Computed values

Task: estimate the r²SCAN+U result for Na2ScPuO6 (space group R-3).
Answer: size of the Sc NMR quadrupolar coupling C_Q 3.09 MHz, Sc NQR frequency ν_NQR (highest line) 0.661 MHz, electric field gradient (EFG) V_zz at oxygen nuclei 5.02 ×10²¹ V/m², EFG asymmetry parameter η at the O site 0.11, size of the O NMR quadrupolar coupling C_Q 3.11 MHz and O NQR frequency ν_NQR (highest line) 0.930 MHz

Task: estimate the DFT-r2SCAN result for BaScO(AsO4) (space group C2/c).
Answer: size of the Sc NMR quadrupolar coupling C_Q 71.6 MHz, Sc NQR frequency ν_NQR (highest line) 15.2 MHz, electric field gradient (EFG) V_zz at arsenic nuclei 1.78 ×10²¹ V/m², EFG asymmetry parameter η at the As site 0.27, size of the As NMR quadrupolar coupling C_Q 13.4 MHz and As NQR frequency ν_NQR (highest line) 6.79 MHz

Q: What does r²SCAN+U give for CaMnGe2O6 (space group C2/c)?
A: The size of the Mn NMR quadrupolar coupling C_Q is 4.93 MHz, the Mn NQR frequency ν_NQR (highest line) is 1.48 MHz, the electric field gradient (EFG) V_zz at germanium nuclei is -11.5 ×10²¹ V/m², the EFG asymmetry parameter η at the Ge site is 0.57, the size of the Ge NMR quadrupolar coupling C_Q is 54.7 MHz and the Ge NQR frequency ν_NQR (highest line) is 8.88 MHz.

Task: estimate the DFT-r2SCAN result for NaLi3(NH2)4 (space group I-4).
Answer: size of the N NMR quadrupolar coupling C_Q 3.75 MHz and N NQR frequency ν_NQR (highest line) 3.57 MHz

Task: estimate the DFT-r2SCAN result for Cr2Rh5Ge (space group Pbam).
Answer: size of the Ge NMR quadrupolar coupling C_Q 27.0 MHz and Ge NQR frequency ν_NQR (highest line) 4.48 MHz

Q: What does r²SCAN+rVV10 give for NaTlMgBr6 (space group P-31c)?
A: The size of the Br NMR quadrupolar coupling C_Q is 183 MHz and the Br NQR frequency ν_NQR (highest line) is 103 MHz.

Q: What does DFT-r2SCAN give for RbHSeO4 (space group P2_12_12_1)?
A: The size of the H NMR quadrupolar coupling C_Q is 0.158 MHz, the H NQR frequency ν_NQR (highest line) is 0.125 MHz, the electric field gradient (EFG) V_zz at selenium nuclei is 10.2 ×10²¹ V/m² and the EFG asymmetry parameter η at the Se site is 0.35.

Task: estimate the DFT-r2SCAN result for SrMgAg2Al2 (space group P-3m1).
Answer: size of the Mg NMR quadrupolar coupling C_Q 3.10 MHz, Mg NQR frequency ν_NQR (highest line) 0.930 MHz, electric field gradient (EFG) V_zz at silver nuclei 3.34 ×10²¹ V/m², EFG asymmetry parameter η at the Ag site 0.00, electric field gradient (EFG) V_zz at aluminum nuclei 1.66 ×10²¹ V/m² and EFG asymmetry parameter η at the Al site 0.00

Task: estimate the DFT-r2SCAN result for RbCrUO6(NO3) (space group P2_1/c).
Answer: size of the Cr NMR quadrupolar coupling C_Q 4.01 MHz, Cr NQR frequency ν_NQR (highest line) 2.25 MHz, electric field gradient (EFG) V_zz at uranium nuclei 98.3 ×10²¹ V/m², EFG asymmetry parameter η at the U site 0.16, electric field gradient (EFG) V_zz at nitrogen nuclei 0.62 ×10²¹ V/m² and EFG asymmetry parameter η at the N site 0.12

Task: estimate the DFT-r2SCAN result for ScNb (space group P21/m).
Answer: size of the Nb NMR quadrupolar coupling C_Q 28.6 MHz and Nb NQR frequency ν_NQR (highest line) 4.76 MHz

Task: estimate the DFT-r2SCAN result for La2GdMg3Rh2Pt (space group Amm2).
Answer: size of the Gd NMR quadrupolar coupling C_Q 108 MHz, Gd NQR frequency ν_NQR (highest line) 54.3 MHz, electric field gradient (EFG) V_zz at rhodium nuclei 6.85 ×10²¹ V/m² and EFG asymmetry parameter η at the Rh site 0.70

Task: estimate the r²SCAN+U result for Ba2MnSnO6 (space group Fm-3m).
Answer: size of the O NMR quadrupolar coupling C_Q 7.90 MHz and O NQR frequency ν_NQR (highest line) 2.37 MHz

Q: What does DFT-r2SCAN give for CaVSeO6 (space group P-31c)?
A: The size of the O NMR quadrupolar coupling C_Q is 7.75 MHz and the O NQR frequency ν_NQR (highest line) is 2.27 MHz.

Q: What does DFT-r2SCAN give for TmZnAl (space group P63/mmc)?
A: The size of the Al NMR quadrupolar coupling C_Q is 8.52 MHz and the Al NQR frequency ν_NQR (highest line) is 2.56 MHz.

Task: estimate the DFT-r2SCAN result for SrCa(CO3)2 (space group C2/c).
Answer: size of the Ca NMR quadrupolar coupling C_Q 1.38 MHz, Ca NQR frequency ν_NQR (highest line) 0.280 MHz, electric field gradient (EFG) V_zz at carbon nuclei 3.07 ×10²¹ V/m² and EFG asymmetry parameter η at the C site 0.06

Task: estimate the DFT-r2SCAN result for Cu3RuS4 (space group I-42m).
Answer: size of the S NMR quadrupolar coupling C_Q 9.56 MHz and S NQR frequency ν_NQR (highest line) 4.79 MHz